r2SCAN meta-GGA run on La₂Pd₄Sn₃Sb (P4̄m2, no. 115) finished: interband contribution to ε2 at 3 eV = 10, interband contribution to ε2 at 5 eV = 7.9
r2SCAN+rVV10 run on RbCu₂TaTe₄ (Ama2, no. 40) finished: mean Rb Bader volume = 30.2 Å3, mean Cu Bader volume = 15.9 Å3, mean Ta Bader volume = 17.2 Å3, mean Te Bader volume = 41.9 Å3
r2SCAN meta-GGA run on V2MoZn (P4/mmm) finished: reflectivity (450 nm) = 55 %, reflectivity (550 nm) = 62 %, reflectivity (633 nm) = 62 %, reflectivity (650 nm) = 62 %
r2SCAN + SOC run on Cs4TeS (P4/mmm) finished: bandgap (r2SCAN, SOC included) = 2.10 eV
r2SCAN+rVV10 run on CuGaI₂Br₂ (P1, no. 1) finished: hole band mass in a direction inclined at 5° to [001] = 1.8 m_e, hole mass 10° off [11̄0] = 3.3 m_e, hole mass 17° off [111] = 6.3 m_e
r2SCAN+U run on trigonal weberite Na₂MnGaF₇ finished: m*_DOS (electrons) = 0.55 m_e, effective conduction band density of states (300 K) = 1e+19 cm⁻³, ΔE to next CB (same spin) = 0.30 eV, hole DOS mass mdh = 19 m_e, VB effective density of states at 300 K = 2.1e+21 cm⁻³, valence-band separation Ev1 − Ev2 within the VBM spin channel = 0.01 eV
r2SCAN+rVV10 shifted to the HSE06 gap run on Rb2Er2HfTe6 (C2/m) finished: long-wavelength limit of the optical refractive index n∞ = 2.62, high-frequency dielectric constant ε∞ = 6.88, refractive index at a wavelength of 589 nm = 3.27, zero-frequency electronic birefringence Δn(0) = 0.309, double refraction for 589 nm light = 0.877, photon energy at which the direct absorption coefficient reaches 1 μm⁻¹ = 2.14 eV
r2SCAN meta-GGA run on Ti₃NiIr₂Al₃ (P6̄2m, no. 189) finished: average Bader charge of Ti = 1.46 e, average Bader charge of Ni = -3.12 e, average Bader charge of Ir = -2.97 e, average Bader charge of Al = 1.57 e